Simulation summary

SrSnSb$_2$ (space group I4/mcm) by r²SCAN+rVV10 => colour CIELAB (L*) 76, colour CIELAB (a*) -2, colour CIELAB (b*) 2, colour CIELAB (C*) 3
Pd$_3$Au (space group Imm2) by r²SCAN => colour CIELAB (L*) 83, colour CIELAB (a*) 0.00, colour CIELAB (b*) 3, colour CIELAB (C*) 3
Ti$_4$WRh$_3$ (space group P4/mmm) by r²SCAN => colour CIELAB (L*) 78, colour CIELAB (a*) -1, colour CIELAB (b*) 5, colour CIELAB (C*) 5
Sc4CuAl3 (space group P4/mmm) by r²SCAN => colour CIELAB (L*) 79, colour CIELAB (a*) 0.00, colour CIELAB (b*) 4, colour CIELAB (C*) 4